DFT results

Q: What does HSE06 give for Ni3N (space group P6322) (+0.5% uniaxial strain along [1-100])?
A: The volume is 9.6 Å3/atom.

Q: What does r2SCAN give for CoRh (space group Pnma) (on the lattice of CoNi)?
A: The mean nearest-neighbour (NN) spacing is 2.409 angstrom and the mean Rh-site bond distance (CN = 12) is 2.470 angstrom.

Q: What does mBEEF give for Mo3ReS6Te2 (space group Cm) (remark: doubtful: it includes the strain energy of another functional's geometry)?
A: The formation energy from the elements is -0.53 eV/atom.

Task: estimate the HISS result for GaIn6P7 (space group R3).
Answer: calculated energy gap 2.05 eV

Task: estimate the r2SCAN result for Ga2Pd3Ni3 (space group Pmmm).
Answer: bulk elastic modulus 184 GPa

Task: estimate the r2SCAN result for rhombohedral AlBiO3 ((11-20)-plane biaxial strain: +0.5%).
Answer: E_strained − E_unstrained 0.361 meV atom⁻¹ and mean in-plane stress σ_∥ (positive = tensile) 1.392 GPa

Q: What does HSE06+D3 give for C2H6Hg (space group P2_1/c) (at p = 0.5 GPa)?
A: The unit-cell edge length a is 7.284 angstrom, the b-axis length is 7.830 angstrom, the c-axis length is 7.622 angstrom, the crystal density is 3.998 g cm⁻³, the mean nearest-neighbour (NN) spacing is 1.203 angstrom and the shortest H nearest-neighbour distance is 1.089 angstrom.

Q: What does PBEsol+DMFT give for Co4MoHf5 (space group P4/mmm) (under +1.5% shear between [100] and [001])?
A: The largest paramagnetic-state d-shell local moment at long times is 0.514 Bohr magnetons, the largest unscreened (instantaneous) d-shell local moment is 1.746 Bohr magnetons and the m*/m_band is 1.632.